According to HSE06, Ca2AlO3I (space group P4/nmm, No. 129) has a calculated band gap of 4.1 eV.
At the r2SCAN level, ζ-V4C3 shows a calculated band gap of 0.0 eV.